DFT results

At the r2SCAN level, MgHf2Zn2 (P4/mbm) shows a reflectivity for light of wavelength 450 nm of 53 %, a reflectivity for light of wavelength 550 nm of 59 %, a reflectivity for light of wavelength 633 nm of 60 % and a reflectivity for light of wavelength 650 nm of 60 %.
According to r2SCAN+U, BaCr(BO3)2 (P-1) has an effective electron mass at 10° to the [110] direction of 0.59 m₀, an effective electron mass at 10° to the [1−10] direction of 1.5 m₀ and an electron effective mass at 8° from the normal to the ab plane of 5.7 m₀.
At the r2SCAN level, BaAl2H8 (R-3m) shows an Al quadrupolar coupling magnitude of 2.17 MHz and a highest ν_NQR(Al) of 0.652 MHz.
According to r2SCAN+rVV10, Ta2MoTe6 (C2/m) has a DOS at EF of 0.27 per eV per atom.
According to HSE06, SnBS3 (P21/c) has a calculated minimum direct energy gap of 2.43 eV, a calculated band gap including spin-orbit coupling of 2.38 eV and a calculated lowest direct energy gap with spin–orbit effects of 2.41 eV.
At the r2SCAN level, KCoIO6 (P312) shows a net magnetization of 0.00 Bohr magnetons per atom.
According to r2SCAN, K2H(BH4) (Imm2) has a c-axis hole mass mh,c of 3.0 m₀, a mh* (∥ b) of 3.4 m₀ and an a-axis hole effective mass of 5.0 m₀.
According to r2SCAN, Sr2CuGeSi2 (Fmmm) has a plasma frequency of 1.76 eV, a square root of the mean-square Fermi velocity of 4.74 ×10⁵ m/s, a product of electrical resistivity ρ and carrier mean free path λ of 76.4 ×10⁻¹⁶ Ω m², an ωp,min of 1.31 eV, a largest intraband plasma frequency of 2.09 eV and a resistivity–mean free path product along the best axis of 56.0 ×10⁻¹⁶ Ω m².